Calculated properties

Compound	System	Functional	Hirshfeld spin population on the trimethylsiloxo ligand
gaseous GaCl2(OSiMe3)⁺	doublet, cation of: dichloro(trimethylsiloxo)gallium	ωB97X-D3(BJ)	1
gaseous GaMe2(OSiMe3)⁻	doublet, anion of: dimethyl(trimethylsiloxo)gallium	ωB97X-D3(BJ)	0.09
gaseous SiCl3(OSiMe3)⁺	doublet, cation of: trichloro(trimethylsiloxy)silane	ωB97X-D3(BJ)	0.99
gaseous SnMe3(OSiMe3)⁺	doublet, cation of: trimethyl(trimethylsiloxo)tin	ωB97X-D3(BJ)	1